Q: What does HSE06 ΔSCF on r2SCAN geometries give for an In atom (neighbours O at 2.06, 2.06, 2.06, 2.09 and 2.25 Å; nearest metal Ga at 3.05 Å) in amorphous In-Ga-Zn-O (In:Ga:Zn = 5:1:3) (defect-free, quenched sample 6) (remark: not checked against measurements; a learned potential made the glass)?
A: The ΔBE(In 3d) relative to the In mean in the defect-free film is -0.09 eV.

Q: What does B3LYP-D4/C-PCM with 12 explicit outer waters give for aqueous [NbO(C2H4NO2)(C2H5NO2)(OH)2] (octahedral, singlet, ligand bound by 1 amine N and 2 carboxyl O, protonated at amine N; ligand, in any protonation state: glycinate)?
A: The average Nb–O bond distance for coordinated carboxy groups is 2.186 Å, the ⟨r(Nb–N_amine)⟩ is 2.332 Å, the mean Nb=O distance is 1.751 Å, the average niobium–hydroxide bond distance is 1.933 Å, the H-bond count with outer waters (solute as donor) is 5 and the number of hydrogen bonds accepted from outer-sphere water molecules is 7.

Task: estimate the HSE06 ΔSCF on r2SCAN+rVV10 geometries result for a Sb atom (in BrHOSb; bonded to O and Br, and to O of the surface) of the adsorbed product of the step O-SbBr2* + H2O → O-SbBr(OH)* + HBr (earlier: SbBr3 binds at O-H and loses Br as HBr) on α-cristobalite SiO2(101) slab with single (Q3) silanols at a coverage of 4.9 nm⁻² (coverage 0.61 per nm²) (remark: not checked against measurements; the product may have lower forms; less sure, as electrons probably drifted into a level that the hole pulls down).
Answer: Sb 3d5/2 XPS peak shift in binding energy, referenced to Sb with 3 bonded Br neighbours in SbBr3 vapour -0.14 eV

Task: estimate the DFT (PBEsol) result for ZrN (Fm-3m) (under a constant hydrostatic pressure of 4 GPa, in shear on (110) along [1-10], other stresses relaxed, stress and strain counted from the hydrostatic state).
Answer: true shear stress at a shear strain of 1.4% 3.40 GPa, true shear stress at a shear strain of 3.5% 8.54 GPa, true shear stress at a shear strain of 7% 16.9 GPa and true shear stress at a shear strain of 10.5% 23.9 GPa

Task: estimate the ωB97M-V//ωB97X-D3(BJ) result for the gas-phase ligand exchange InF3 + GeH4 → InHF2 + GeH3F (remark: not checked against measurements).
Answer: enthalpic barrier at 298 K from infinitely separated reactants along the singlet reaction path 9.4 kJ mol⁻¹

Task: estimate the DFT (r2SCAN) result for Ni substituting for Ti at the coincidence interface of C54 TiSi2(001) with Si-terminated 3C-SiC(111) (one solute atom per 0.59 nm², matched at 3:7 surface cells, rotated by 10.7°, SiC strained by 1.6% and 1%, with a the shortest axis and c the longest) (remark: not checked against measurements; an idealized interface, with no sites tried inside the SiC).
Answer: E_seg at the most stable segregation site, relative to a substitutional site in bulk TiSi2 (negative if bound) -1.70 eV

Task: estimate the rev-vdW-DF2 result for untwisted (0°) bilayer CdCl2 in the AbC BcA registry (sites lettered from the bottom, anions in capitals) (remark: not checked against measurements).
Answer: ΔE relative to AbC AbC stacking 0.41 meV per unit cell, interlayer separation measured between the facing planes of atoms 2.975 Å, interlayer shear frequency ωS in the rigid-layer model 15.9 cm⁻¹ and interlayer breathing frequency ωLB in the rigid-layer model 31.5 cm⁻¹

Q: What does harmonic transition-state theory on r2SCAN+rVV10//rev-vdW-DF2 give for the reaction Al(C2H5)2* + CuI* → Al(C2H5)2I* + Cu* on Al/Cu-terminated θ-CuAl2(101) (remark: the same calculation in rev-vdW-DF2 missed its lab check on barriers; a bond is so stretched that an adsorbate may be little more than its pieces)?
A: The log10 of the backward rate constant in site⁻¹ s⁻¹ at 300 °C and unit coverages is 8.9.